a free-standing (010) film of 6 cation layers cut from non-polar orthorhombic (Pbcn) ZrO2, indexed on a 5.0 × 5.6 × 5.2 Å cell, bare
functional: r2SCAN+rVV10
remark: not checked against measurements; the Pbcn crystal isn't quite a minimum; the film left that phase as it relaxed, and what it became depends on the search
mean bond length in cation layer 1 (counted from the surface, mean of both faces): 2.057 Å
mean bond length in cation layer 2 (counted from the surface, mean of both faces): 2.119 Å
mean bond length in cation layer 3 (counted from the surface, mean of both faces): 2.140 Å

free-standing (001) slab of monoclinic (P21/c) Hf₀.₅Zr₀.₅O₂ with 6 cation layers, Hf and Zr in alternate planes, with 1 × (O added as a peroxide) on each face per 27 Å² cell
functional: r2SCAN+rVV10
remark: not checked against measurements
mean bond length in cation layer 1 (counted from the face with the higher vacuum level): 2.099 Å
mean bond length in cation layer 2 (counted from the face with the higher vacuum level): 2.135 Å
mean bond length in cation layer 3 (counted from the face with the higher vacuum level): 2.133 Å
mean bond length in cation layer 4 (counted from the face with the higher vacuum level): 2.131 Å
mean bond length in cation layer 5 (counted from the face with the higher vacuum level): 2.129 Å
mean bond length in cation layer 6 (counted from the face with the higher vacuum level): 2.113 Å

antipolar Pbca HfO₂ (100) slab in vacuum (3 cation layers), indexed on a 10.0 × 5.2 × 5.0 Å cell, bare
functional: r2SCAN+rVV10
remark: not checked against measurements; it may have no barrier to the lower form; only metastable
mean bond length in cation layer 1 (counted from the face with the higher vacuum level): 2.006 Å
mean bond length in cation layer 2 (counted from the face with the higher vacuum level): 2.124 Å
mean bond length in cation layer 3 (counted from the face with the higher vacuum level): 2.071 Å